Computed values

Formula  Symmetry  Theory  Density [g cm⁻³]
rhombohedral LiNiScAsO6  R3  r2SCAN+U  4.75